Simulation summary

| Crystal | Space group | System | Functional | Result |
|---|---|---|---|---|
| Mg₃ZnO₄ | Cm, #8 | (010) surface plane, 4.9 Å film | DFT-PBEsol | valence band maximum below the vacuum level 5.52 eV |
| KNa₂P | Fm-3m, #225 | - | DFT-PBEsol | lowest zone-centre optic mode frequency (negative when imaginary) 126.7 cm^-1; birefringence Δn (ne − no) 0.000 |
| Cu₂Zn₃ | Fdd2, #43 | (100) surface plane, 8.7 Å film | hybrid DFT (HSE06) | workfunction 4.54 eV |
| Pt₂Cu₃Al₄ | P2/m, #10 | zinc-for-copper substitution (Zn_Cu) (next to 5 Al, 2 Cu and 3 Pt), 1 in 12 | DFT (r2SCAN) | D(E) averaged from about 0.4 eV below to about 0.4 eV above EF 0.329 states/eV per atom |